Simulation summary

According to MACE-MPA-0 (machine-learned potential), O at the N position in rock-salt scandium nitride (1 in 16) has a ΔE$_{sub}$ of -3.4 eV.
According to PBE+D3(BJ), Sb substituting for Se (site 2 of 3) in In3GaSe3S (P3m1) (1 in 12) has a ΔE$_{sub}$ of 1.7 eV.
At the GGA-PBE level, Cd at the Cr position in CuAlCr$_{4}$S$_{8}$ (I$\bar{4}$m2) (1 in 8) shows a ΔE$_{sub}$ of 1.6 eV.
According to DFT-LDA, H substituting for O in Ag2O (P42/nnm) (under -1.6% of biaxial strain in the (001) plane, 1 in 8) (remark: doubtful: it includes the strain energy of another functional's geometry) has a ΔE$_{sub}$ of 1.2 eV.
According to GGA-PBE, Bi substituting for Se (site 1 of 2) in NbSeTe (P-6m2) (1 in 12) (remark: doubtful: it includes the strain energy of another functional's geometry) has a ΔE$_{sub}$ of 2.0 eV.
At the PBE+D3 level, In substituting for Mg in CaMg2Bi2 (P-3m1) (1 in 12) (remark: doubtful: it includes the strain energy of another functional's geometry) shows a ΔE$_{sub}$ of 1.0 eV.
At the GGA-PBEsol level, Ga at the Ge position in Ba$_{2}$Ge (Pnma) (1 in 8) shows a ΔE$_{sub}$ of 1.0 eV.
At the SevenNet-0 (machine-learned potential) level, La substituting for Ba in Ba2CaIrO6 (Fm-3m) (1 in 6) shows a ΔE$_{sub}$ of -2.1 eV.
According to r²SCAN, Sn substituting for Cr in Ti2CrN3 (P-3m1) (1 in 4) (remark: doubtful: it includes the strain energy of another functional's geometry) has a ΔE$_{sub}$ of 3.6 eV.
At the GGA-PBEsol level, Zr at the Ta position in Ta$_{2}$O$_{5}$ (tantalum pentoxide) (Pbam) (1 in 8) shows a ΔE$_{sub}$ of 0.9 eV.
At the GGA-PBEsol level, B at the C position (site 2 of 2) in Ta$_{2}$NbC$_{3}$ (C2/m) (1 in 15) shows a ΔE$_{sub}$ of 0.1 eV.
At the PET-OMAD-S (machine-learned potential) level, S at the Se position in NiSe$_{2}$ (nickel diselenide) (Pa$\bar{3}$) (1 in 16) shows a ΔE$_{sub}$ of 0.0 eV.
According to PBE+D4, Hg at the Ga position in ordered In$_{0.5}$Ga$_{0.5}$Se (R3m) (1 in 7) (remark: doubtful: it includes the strain energy of another functional's geometry) has a ΔE$_{sub}$ of 1.0 eV.
At the GGA-PBEsol level, Ge at the Sn position in AgCu$_{2}$Sn (P$\bar{6}$m2) (1 in 8) shows a ΔE$_{sub}$ of 0.3 eV.
According to r²SCAN, As at the Te position (site 6 of 6) in ordered MoSe$_{0.5}$Te$_{1.5}$ (P3m1) (1 in 18) (remark: doubtful: it includes the strain energy of another functional's geometry) has a ΔE$_{sub}$ of 0.7 eV.
According to SevenNet-l3i5 (machine-learned potential), W at the Mo position in TaMoS$_{2}$Se$_{2}$ (P$\bar{6}$m2) (1 in 4) (remark: doubtful: it includes the strain energy of another functional's geometry) has a ΔE$_{sub}$ of 0.1 eV.